Computed values

## zinc-blende MgS
r²SCAN results
G: 21 GPa
Young's modulus E: 57 GPa

## KTiPtAuSb2 in R3m, No. 160
r²SCAN results
heat of formation: -0.58 eV atom⁻¹

## Au5Sn in R32, (0001) surface
r²SCAN results
surface energy: 0.74 J m⁻²

## CdZn2(CN2)3 in F222
r²SCAN results
density: 3.55 g cm⁻³
E_hull (compound itself excluded from the hull): 24 meV per atom
cohesion energy: 4.70 eV atom⁻¹

## BiCd2SbI4 in P2/m, No. 10, temperature: 600, bands: hse06, carriers: electrons, doping: 19
strained cells' levels (r2SCAN, without spin-orbit coupling) results
electron DP constant: 1.4 eV

## Si2C5 in Pna2_1, No. 33
HSE06 results
computed band gap: 1.97 eV

## TiMoC2 in P6_3/mmc, No. 194
r²SCAN results
average volume per atom: 10.1 Å³/atom

## WRh2 in P2_1/m, No. 11
r²SCAN results
K_0: 313 GPa

## BaFeO3 in P6_3/mmc, No. 194
r²SCAN results
density: 6.22 g cm⁻³
E_hull (compound itself excluded from the hull): 38 meV per atom
cohesion energy: 5.27 eV atom⁻¹
density of states at the Fermi energy: 0.08 per eV per atom
experimental value: BaFeO3 (perovskite type): density = 6.303 g/cm³ (X-ray cell volume)

## Zn2BiSb3 in P41, temperature: 900, bands: hse06, carriers: electrons, doping: 19
perturbation theory (r2SCAN) results
AMSET input high-frequency relative permittivity: 14.2

## CdS in F-43m, No. 216, temperature: 300
Boltzmann equation in PET-MAD, on a structure that the potential relaxed and DFT didn't results
orientationally averaged κ_ph at T = 300 K from the BTE with MLIP force constants: 14.02 W m⁻¹ K⁻¹
BTE-calculated κ_latt in the direction of easiest heat flow at 300 K (ML interatomic potential): 14.02 W m⁻¹ K⁻¹
smallest eigenvalue of κ_lat (ML potential, phonon BTE, T = 300 K): 14.02 W m⁻¹ K⁻¹
lattice thermal conductivity anisotropy ratio κ_max/κ_min at 300 K (BTE, machine-learned potential): 1.00
directionally averaged lattice thermal conductivity κ_L of the isotopically pure crystal at 300 K from the phonon BTE with an ML potential: 14.75 W m⁻¹ K⁻¹
mean relative phonon linewidth at 300 K (BTE, machine-learning potential): 1.03 %
experimental value: CdS (P63mc): thermal conductivity = 20 W/(m K) (300 K, approximate)

## Sn5TeS4 in Cmc21, temperature: 300
r2SCAN+rVV10 results
phonon thermal conductivity along the c axis at 300 K from r2SCAN Boltzmann transport calculations: 1.27 W m⁻¹ K⁻¹